Q: What does DFT (r2SCAN) give for Ni2RhZnN (P4/mmm, No. 123)?
A: The energy width ΔE of the hyperbolic window is 0.00 eV and the average imaginary part of the interband relative permittivity (800–2500 nm) is 26.

Task: estimate the DFT (r2SCAN) result for CaAu3Ga3 (P21/m, No. 11).
Answer: energy width ΔE of the hyperbolic window 0.00 eV and average imaginary part of the interband relative permittivity (800–2500 nm) 67

Task: estimate the r2SCAN+rVV10 result for BaSrPdGa (R3m, No. 160).
Answer: energy width ΔE of the hyperbolic window 0.00 eV and average imaginary part of the interband relative permittivity (800–2500 nm) 29

Q: What does DFT (r2SCAN) give for Y3AgGa12 (P4/mmm)?
A: The energy width ΔE of the hyperbolic window is 0.00 eV and the average imaginary part of the interband relative permittivity (800–2500 nm) is 63.